compound & space group & case & method & result \\
\hline
In$_3$Al$_4$As$_6$Sb & Imm2, no. 44 & fixed Ga$_3$Al$_4$As$_6$Sb cell & HSE06 & computed smallest direct gap 1.416 eV \\
Ba2ZnF6 & I4/mmm & -1% biaxial strain in the (110) plane & AM05 & computed smallest direct gap 5.912 eV \\
Na$_4$Y$_2$ScInS$_8$ & C2/m, no. 12 & under biaxial strain of +2% in the (100) plane & HSE06 & computed smallest direct gap 2.161 eV; median energy of the optical transitions 6.758 eV \\
C$_6$H$_8$N$_{10}$O$_{10}$ & P$\bar{1}$, no. 2 & +1% (001) biaxial strain, out-of-plane dimension fixed & r2SCAN+D4 & computed smallest direct gap 2.779 eV \\